an isolated pair of neutral S and Ca atoms, lowest electronic state found / scalar-relativistic r²SCAN / energy of the next electron configuration found above the lowest (0.15 Å apart): 0.57 eV / energy of the next electron configuration found above the lowest (0.2 Å apart): 0.35 eV / energy of the next electron configuration found above the lowest (0.25 Å apart): 0.03 eV / energy of the next electron configuration found above the lowest (0.3 Å apart): 0.05 eV / energy of the next electron configuration found above the lowest (0.35 Å apart): 0.42 eV / energy of the next electron configuration found above the lowest (0.7 Å apart): 0.08 eV
Si0.5Ge0.5(100)-(2×1), with one F on each dimer atom, etch step F2(g) → F (on a further Ge) + F (on its neighbour Si and the site's own Ge), with the surface's Si-Ge (the named bond) parted (the first reaction of F2 near the Ge-Si back bond of (*Si)2(*SiF)GeF), at a site where one Si atom starts bonded to Si at 2.35, Ge at 2.39, Ge at 2.40, Ge at 2.40 Å, 1.22 nm² cell / r²SCAN+rVV10 (remark: not checked against measurements; one random arrangement of the alloy) / adsorption energy before reaction (negative if bound): -0.28 eV / reaction energy (from the separated reactants to the product): -5.06 eV
gas-phase reaction ScEtCl2 → ScCl2 + Et / a collision-limit estimate on ωB97M(2)//PBE0-D3(BJ) (remark: not checked against measurements) / log10 of an upper bound on the high-pressure rate constant in s⁻¹ (200 °C): -11.7 / log10 of an upper bound on the high-pressure rate constant in s⁻¹ (300 °C): -6.3 / log10 of an upper bound on the high-pressure rate constant in s⁻¹ (400 °C): -2.6
slab model of the orthorhombic Pca21 HfO2 (101) surface (free-standing, 4 cation layers), polarized along c, with OH⁻ and H⁺ bound to the positive and negative surfaces respectively, each at a coverage of 1 per 36 Å² / r²SCAN+rVV10 (remark: not checked against measurements; sensitive to the arrangement of H) / vacuum level at the polarization's positive face minus that at its negative face: -0.13 eV / change in ionisation energy from the bare film (from the bulk band edge, mean of both faces): 0.02 eV
C diffusing outward at the Ru(0001) surface, 1.7 C nm⁻², initial state: lowest-energy site 2.15–4.3 Å deep, final state: lowest-energy site ≤ 2.15 Å deep / RPBE + harmonic transition-state theory on rescaled rev-vdW-DF2 geometries and vibrations / log10 of the rate constant in s⁻¹ (200 °C): -7.0 / log10 of the rate constant in s⁻¹ (300 °C): -3.5 / log10 of the rate constant in s⁻¹ (400 °C): -1.1
c-elemental silicon, B at an interstitial site, net charge +1 e / DFT (PBEsol) (remark: from a small supercell, whose images affect the defect strongly) / on-site force constant of B (softest direction): 7.3 eV/Å² / on-site force constant of B (intermediate direction): 7.3 eV/Å² / on-site force constant of B (stiffest direction): 16.3 eV/Å²
Cu(111)/bcc Ta(110) CSL heterointerface containing Mg, 1 solute per 0.78 nm², 14:10 surface unit cell match, twist angle 10.2°, Ta strain 3.1% and -2.7% / DFT (r2SCAN) (remark: this method missed its lab check; an idealized interface, with no sites tried inside the Ta; the conductor would break within itself first) / Rice-Wang change in the work of separation per solute atom (negative if embrittling) (solute on the Ta fracture surface): -0.21 eV / change in the work of separation per area (solute on the Ta fracture surface): -0.04 J/m²
a-InGaZnO4 (low density, 5.53 g/cc), Ga atom (bonded to 4 O; 3.93 Å from the defect) at an O vacancy holding one H (charge -1; as H on metal; the missing O was bonded to 1 In, 1 Ga and 2 Zn; nearest metals Zn at 1.9 Å, Ga at 1.9 Å, In at 2.3 Å, Zn at 2.4 Å and Ga at 3.5 Å) / DFT (r2SCAN) (remark: not checked against measurements; a learned potential made the glass; it may ionize in a larger cell; metals trap two of the electrons, and in HSE06 such forms are almost never as stable as charge +1; without the cell's charged background, about 0.2 eV higher per unit of positive charge; with the core hole its sign may differ) / initial-state Ga 1s binding-energy shift (relative to its element's mean in the defect-free film): 0.02 eV / initial-state Ga 1s binding-energy shift (relative to the same atom without the defect): -0.11 eV
the gas-phase dissociative electron attachment e⁻ + AlCl2Br → AlClBr + Cl⁻ / B2GP-PLYP-D3(BJ)//ωB97X-D3(BJ) (remark: not checked against measurements) / thermochemical threshold energy at 0 K: 1.34 eV
amorphous In-Ga mixed oxide with a molar In-to-Ga ratio of 1:1, O atom (neighbours Ga at 1.89 Å (which has 4 O), In at 2.05 Å (4 O), In at 2.10 Å (5 O); 2.53 Å from the defect) at an O vacancy (charge +2; the missing O was bonded to 3 In and 1 Ga; nearest metals In at 2.2 Å, Ga at 2.3 Å, In at 2.5 Å, In at 2.6 Å and Ga at 3.8 Å) / LAK on r²SCAN geometries (remark: such values missed their lab check; a learned potential made the glass) / quadrupole coupling C_Q of ¹⁷O: 5.73 MHz / field-gradient asymmetry η: 0.50
CH2C(N)CO on Cu(111) / r²SCAN+rVV10//rev-vdW-DF2 (remark: the same calculation in rev-vdW-DF2 missed its lab check) / formation energy (against CH4(g), NH3(g), H2O(g) and H2(g)): 6.64 eV
MeNH2 adsorbed on bare anatase TiO2(101), not dissociated, surface concentration 0.86E14 cm-2 / HSE06-D3//r²SCAN+rVV10 / adsorption energy (negative if bound): -1.46 eV
gas-phase reaction P(SiH3)Cl2 → PCl2 + SiH3 / a collision-limit estimate on r²SCAN-D4//PBE0-D3(BJ) (remark: not checked against measurements) / log10 of an upper bound on the high-pressure rate constant in s⁻¹ (200 °C): -7.3 / log10 of an upper bound on the high-pressure rate constant in s⁻¹ (300 °C): -2.9 / log10 of an upper bound on the high-pressure rate constant in s⁻¹ (400 °C): 0.1
wurtzite GaN (0001) slab model (space group P63mc, 3 cation layers, no substrate), 2×2 cell, adsorbates: OH⁻ (positive face) and H⁺ (negative face), coverage 3 per 35 Å² on each face / r²SCAN on r²SCAN+rVV10 geometries (remark: not checked against measurements) / surface energy (mean of both faces, relative to the crystal and free H2O at 0 K): 0.2 J/m² / energy relative to the bulk wurtzite (P63mc) phase and free H2O at 0 K: 71.0 meV per cation
a 6-atom Ti cluster on a free monolayer of MoS2, with one top S in 16 missing, lowest form found, unreacted with the surface / DFT (PBEsol) (remark: the same calculation in r2SCAN+rVV10 missed its lab check; rests on an intact structure that is metastable against reacting with the surface; the flat form isn't level) / energy per atom relative to the bulk metal: 1.00 eV / binding energy per atom against free atoms (positive if bound): 4.83 eV
rutile TiO2 with 2 Y for Ti and 1 O vacancy in 8 formula units, lowest arrangement found, (110) film at +2% biaxial strain, space group Imm2, the ideal rutile cell's axes a ≤ b, single domain at 0 K and fixed strain / DFT (LDA) (remark: the same calculation in r2SCAN+rVV10 missed its lab check; for one orientation of the dopants; undoped rutile TiO2 comes out much too soft) / lowest principal static permittivity: 14.5 / middle principal static permittivity: 51.8 / highest principal static permittivity: 79.4
P substituting for Al at the coincidence interface of Al3Sc(111) with O-terminated α-quartz SiO2(0001), one solute atom per 0.87 nm², matched at 3:4 surface cells, rotated by 30°, SiO2 strained by 1.7% and 1.7% / DFT (r2SCAN) (remark: not checked against measurements; an idealized interface, with no sites tried inside the SiO2; the partner has distorted; a lower structure may exist) / segregation energy from a substitutional site in bulk Al3Sc (negative if bound) (most stable site): -1.95 eV
a free-standing (001) film of 6 cation layers cut from polar orthorhombic (Pca21) Hf0.5Zr0.5O2, polar axis c, Hf and Zr in alternate planes, at -1.5% biaxial strain, with 1 × (OH⁻ added on the positive face and H⁺ added on the negative face) per 26 Å² cell / one-shot HSE06 on r²SCAN+rVV10 orbitals and geometries (remark: not checked against measurements; sensitive to the arrangement of H; the k-mesh can miss a band edge) / ionisation energy (polarization's positive face): 7.05 eV / ionisation energy (polarization's negative face): 7.49 eV / electron affinity (polarization's positive face): 2.26 eV / electron affinity (polarization's negative face): 2.70 eV / calculated band gap (counting any surface states): 4.8 eV
HfSi2 (Cmcm), 0.2 at.% excess Si / RPBE + transition-state theory with r²SCAN vibrations (remark: the same calculation in r2SCAN missed its lab check on diffusion in compounds; a lower path may exist) / Arrhenius activation energy at 300 °C of the net-transport (not tracer) diffusivity of Hf (along c): 3.18 eV / log10 of the net-transport (not tracer) diffusivity of Hf in cm²/s at 100 °C (along c): -44.8 / log10 of the net-transport (not tracer) diffusivity of Hf in cm²/s at 300 °C (along c): -29.8 / log10 of the net-transport (not tracer) diffusivity of Hf in cm²/s at 400 °C (along c): -25.6
zinc blende boron monophosphide (F-43m), Sn-on-P substitution, q = -1, n_def = 1 × 10²⁰ cm⁻³, no scattering by free carriers / PBEsol (partly with r²SCAN force constants) + T-matrix and Boltzmann transport (remark: the same calculation in r2SCAN missed its lab check on dopants that give free carriers) / lattice thermal conductivity at 300 K (with only the defect's mass change): 152 W/(m K) / lattice thermal conductivity at 300 K (with only the defect's force-constant change): 366 W/(m K)
the (110) surface of tetragonal (P42/nmc) ZrO2, indexed on the primitive cell, with water at a chemical potential of -1.5 eV from a free molecule's energy at 0 K, lowest termination found / r²SCAN+rVV10 (remark: not checked against measurements) / water coverage: 7.6 H2O per nm²
clean W(110), reaction Hf(NMe2)4 → C8H23HfN4* + H* (by C-H scission; Hf(NMe2)4 = tetrakis(dimethylamido)hafnium) at a full inhibitor layer of p-toluidine (bound by toluidine → C7H8N* + ½ H2; 2.0 per nm²), less one molecule per cell,, surface cell area 1.48 nm² / rev-vdW-DF2//r²SCAN+rVV10 (remark: not checked against measurements) / transition-state energy (relative to the separated reactants): -0.40 eV / activation barrier (from the adsorbed state): 0.34 eV / shift of the transition-state energy by the inhibitor (inhibited less uninhibited surface, each at its best site): 2.64 eV / reaction energy (from the separated reactants to the adsorbed products): -1.75 eV
copper incorporated at one Si lattice site 5.6 Å beneath the ZrSi2(021) surface (Si-terminated), axes c < a < b / rev-vdW-DF2 (remark: this method missed its lab check on pure metals; run without spin, though it may be magnetic) / substitution energy (Cu taken from solid Cu, Si returned to solid Si): 0.93 eV
reaction TaO2Cl(g) + e⁻ → TaOCl⁺(g) + O(g) + 2e⁻ / PBE0-D3(BJ)//ωB97X-D3(BJ) (remark: not checked against measurements) / thermochemical threshold energy at 0 K: 14.71 eV